Task: estimate the HSE06 on r2SCAN geometries result for an O atom (neighbours Ga at 1.85 Å (which has 4 O), Ga at 1.87 Å (3 O), Zn at 1.99 Å (4 O); 2.69 Å from the defect) at an O vacancy (charge +1; the missing O was bonded to 1 In, 1 Ga and 2 Zn; nearest metals Ga at 1.8 Å, In at 2.1 Å, Zn at 2.3 Å, Zn at 2.5 Å and In at 3.6 Å) in a-InGaZnO4 model prepared by cooling at 270 K/ps (remark: not checked against measurements; a learned potential made the glass; this form is never the stable one in HSE06).
Answer: ¹⁷O a_iso -41.5 MHz, principal ¹⁷O HFCC (smallest in magnitude) -33.7 MHz, intermediate-magnitude ¹⁷O A-tensor principal component -33.9 MHz and ¹⁷O hyperfine tensor eigenvalue of greatest magnitude -57.0 MHz